First-principles data

Crystal & Space group & Case & Method & Remark & Result \\
\hline
a-SiO$_{2}$ surface, OH coverage 4.1 nm⁻² & - & reaction O-H* + AlCl3 → O-AlCl2* + HCl (first ligand exchange), lateral cell area of 1.45 nm² & transition-state theory on ωB97M-V//r2SCAN+rVV10 with a CCSD(T) cluster correction & r2SCAN+rVV10 missed its lab check on barriers; a lower path may exist; one patch of a glass that a learned potential made; the products lie above the transition state & log10 of the rate constant of crossing the barrier in s⁻¹ (from the adsorbed state, 100 °C) 2.0; log10 of the rate constant of crossing the barrier in s⁻¹ (from the adsorbed state, 200 °C) 4.1; log10 of the rate constant of crossing the barrier in s⁻¹ (from the adsorbed state, 300 °C) 5.4; log10 of the rate constant of crossing the barrier in s⁻¹ (from the adsorbed state, 400 °C) 6.3 \\
fluorinated monoclinic HfO2(001), with 7.6 bridging F per nm², after adsorbing 1.9 HF per nm² & - & 1.05 nm² cell & r2SCAN+rVV10 & the starting surface has a lower form & highest occupied level of the slab (relative to vacuum) -8.26 eV; lowest unoccupied level of the slab (relative to vacuum) -3.54 eV \\
a shorted capacitor of polar (Pca21) Hf0.5Zr0.5O2 (001) between W(110) electrodes & - & 8 cation planes thick, ordered alloy, bcc W strained to fit the film, abrupt single-domain model, polarization counted from cubic fluorite, with 1/2 O removed for each outermost cation at its top interface, polarized toward the top interface & r2SCAN+rVV10 & not checked against measurements & out-of-plane zero-field polarization of the structure in the film's middle (counted from cubic fluorite) 51.3 μC/cm²; electric displacement field in the film's middle 50.1 μC/cm²; out-of-plane strain in the film's middle (relative to the bulk at the same in-plane lattice) 0.0 %; mean out-of-plane polar cation-anion offset in the bulk 0.29 Å \\
C & Fd-3m, cubic & point defect Co$_{C}$, +1 charge state, 1 × 10²⁰ defects per cm³, excluding phonon scattering by free carriers & HSE06 (partly with r2SCAN force constants) + T-matrix and Boltzmann transport & the same calculation in r2SCAN missed its lab check on dopants that give free carriers; from a small supercell, whose images affect the defect strongly & reduction of the lattice thermal conductivity at 300 K 74 %; added thermal resistivity at 300 K 1.1 m K/kW \\